| crystal | space group | system | method | remark | result |
|---|---|---|---|---|---|
| NpAu2Si2 | I4/mmm | neutral Si vacancy, 25-atom cell, from the pure elements | PBEsol | - | formation energy 1.13 eV |
| rhombohedral Rh₃ScSi₇ | R-3c | Ge replacing Si (8-fold site), 1 out of 28 | r2SCAN | - | substitution energy 0.45 eV |
| trigonal CoLiNa₂H₆ | P-3m1 | neutral Li antisite on the Co site, 60 atoms per supercell | r2SCAN+rVV10 | - | net spin moment of the cell 2 μB; largest spin moment on one atom 0.215 μB |
| Ba2Mn2CoNiP4 | C222 | - | r2SCAN | - | transverse speed of sound in a polycrystal 3.253 km/s; elastic Debye temperature 409.5 K |
| monoclinic TaCu₂LiSe₃S | Cm | - | WC | - | electron effective mass 0.99 m_e |
| monoclinic Bi₂RuO₆ | C2/m | Si replacing Bi (8-fold site), 1 out of 8 | r2SCAN | - | lattice constant a 16.18 Å; lattice constant b 3.763 Å; lattice constant c 8.191 Å; change in volume per atom 2.982 % |
| triclinic RuZr₅HfS | P1 | - | PBEsol | - | volume 20.2 Å³/atom |
| Cs2TiBr5I | I4mm | (100) surface, 3.8 Å film | HSE06 | - | calculated band gap 2.60 eV |
| Ti2PtAl3 | Cmmm | - | PBEsol | - | elastic Debye temperature 450.0 K |
| trigonal RhSrNaF₆ | P312 | neutral O at an interstitial site, 27 atoms per supercell | vdW-DF-C09 | - | net spin moment of the cell 1.998 μB; largest spin moment on one atom 0.812 μB |
| monoclinic Sb₄S₂SeTe₃ | Cm | - | rVV10 | - | hole mass (harmonic mean over directions) 0.191 m_e |
| cubic AlCuNiNb(110) surface | F-43m | t_film = 10.6 Å | PBEsol | - | work function 4.74 eV |
| tetragonal Zn₂CuPt₉ | P4/mmm | neutral Pt monovacancy (site 1 of 4), 48-site supercell, all Δμ = 0 relative to the elemental phases | r2SCAN+SOC | doubtful: it includes the strain energy of another functional's geometry | formation energy 1.50 eV |
| monoclinic GaIn₃TeSe₃ | Pm | - | LDA | doubtful: the gap is so narrow that the bands may be inverted | hole mass (harmonic mean over directions) 0.096 m_e |
| tetragonal RhCaSb₂(100) surface | P4/nmm | t_film = 10.8 Å | r2SCAN | - | mean distance to the nearest neighbour 2.809 Å; distance between the film's outermost nuclei 9.156 Å; shortest distance between two atoms 2.497 Å |
| monoclinic TaGaBaO₅(110) surface | C2/c | t_film = 10.7 Å | PBEsol | - | ionization potential 5.48 eV |